Calculated properties

methylated a-SiO₂ (SiOCH model) with 2.8 Si-CH₃ and 1.4 OH per nm², NH3 adsorbed on a full inhibitor layer of (dimethylamino)trimethylsilane (bound by SiMe3(NMe2) + H* → SiC3H9* + C2H7N; 0.7 per nm²), 1.45 nm² cell
functional: optB88-vdW//r2SCAN+rVV10
remark: r2SCAN+rVV10 missed its lab check on layers' densities and losses; one patch of a glass that a learned potential made; the slab may have a lower form
molecular adsorption energy, E(surface + molecule) − E(surface) − E(molecule): -0.43 eV